Computed values

a-Si4O5N2, reaction Si-O + HCl → Si-Cl + H-O of one molecule with one Si-O bond, minimum over the sampled bonds of this type / rev-vdW-DF2 on r2SCAN+rVV10 geometries (remark: barely checked against measurements; a learned potential made the glass; probably about 0.2 eV too low, to judge by coupled cluster on molecules) / E_TS (vs. free gas + empty glass): 0.09 eV
amorphous Si52N56H16 (a model of Si-rich SiN:H at 13 at.% H concentration), reaction Si-Si + HCl → Si-Cl + H-Si of one molecule with one Si-Si bond, one typical bond, r = 2.44 Å, attacked Si with CN_N = 3 and CN_Si = 1, leaving Si with CN_N = 3 and CN_Si = 1, leaving-atom angles to the bond 90°/114°/119° / r2SCAN on r2SCAN+rVV10 geometries (remark: barely checked against measurements; the glass is a bond-switching model; probably about 0.2 eV too low, to judge by coupled cluster on molecules) / E_TS (vs. free gas + empty glass): 4.25 eV / transition-state energy above the molecule's lowest state beside the bond: 0.06 eV
amorphous SiO2 structure of typical density obtained via bond-switching moves, reaction Si-O + HCl → Si-Cl + H-O of one molecule with one Si-O bond, one representative site, d(Si–O) = 1.61 Å, ∠Si–O–Si = 146°, attacked Si bound to 4 O, leaving O to 2 Si / r2SCAN+rVV10 (remark: barely checked against measurements; the glass is a bond-switching model; probably about 0.2 eV too low, to judge by coupled cluster on molecules; the attacked bond doesn't fully break) / E_TS (vs. free gas + empty glass): 1.77 eV / transition-state energy above the molecule's lowest state beside the bond: 1.10 eV
amorphous SiOCN with 11 at.% H (Si40O40N18C10H14 model), reaction Si-C + HBr → Si-Br + H-C of one molecule with one Si-C bond, bond length 2.03 Å, one bond selected for a low transition-state energy, attacked Si (CN: 1 O, 1 N, 2 C), leaving C (CN: 4 Si) at 99°, 115° and 116° to the Si–C bond / PBE0-D3(BJ) on r2SCAN+rVV10 geometries (remark: barely checked against measurements; the glass is a bond-switching model; probably about 0.2 eV too low, to judge by coupled cluster on molecules; the highest of 2 saddles) / E_TS (vs. free gas + empty glass): 0.75 eV / transition-state energy above the molecule's lowest state beside the bond: 1.36 eV
a-TiSi2O6, reaction Si-O + H2O → Si-OH + H-O of one molecule with one Si-O bond, one representative site, d(Si–O) = 1.61 Å, ∠Si–O–Si = 155°, attacked Si bound to 4 O, leaving O to 2 Si / r2SCAN+rVV10 (remark: barely checked against measurements; a learned potential made the glass; other bonds change too; probably about 0.2 eV too low, to judge by coupled cluster on molecules; the search is unsure in glasses with a metal) / E_TS (vs. free gas + empty glass): 1.15 eV
amorphous sp²-bonded BN, reaction B-N + H2S → B-SH + H-N of one molecule with one B-N bond, at one 1.41 Å bond picked for a low transition state, with the attacked B bonded to 3 N, and the leaving N to 3 B at angles of 112° and 123° to the bond / r2SCAN on r2SCAN+rVV10 geometries (remark: barely checked against measurements; the glass is a bond-switching model; other bonds change too; probably about 0.2 eV too low, to judge by coupled cluster on molecules; the highest of 2 saddles; the attacked bond doesn't fully break) / E_TS (vs. free gas + empty glass): 0.68 eV / transition-state energy above the molecule's lowest state beside the bond: 0.77 eV
a-Al2SiO5, reaction Si-O + H2 → Si-H + H-O of one molecule with one Si-O bond, one representative site, d(Si–O) = 1.61 Å, ∠Si–O–Si = 144°, attacked Si bound to 4 O, leaving O to 2 Si / r2SCAN on r2SCAN+rVV10 geometries (remark: barely checked against measurements; a learned potential made the glass; other bonds change too; probably about 0.2 eV too low, to judge by coupled cluster on molecules; the search is unsure in glasses with a metal) / E_TS (vs. free gas + empty glass): 2.77 eV / transition-state energy above the molecule's lowest state beside the bond: 2.81 eV
Si30B8O72 model of borosilicate glass with four B for every 15 Si, reaction B-O + H2 → B-H + H-O of one molecule with one B-O bond, at a representative 1.37 Å B–O bond, attacked B coordinated by 3 O, leaving O by 1 B and 1 Si, B–O–Si angle 118° / r2SCAN on r2SCAN+rVV10 geometries (remark: barely checked against measurements; the glass is a bond-switching model; probably about 0.2 eV too low, to judge by coupled cluster on molecules; the attacked bond doesn't fully break) / E_TS (vs. free gas + empty glass): 2.18 eV / transition-state energy above the molecule's lowest state beside the bond: 1.54 eV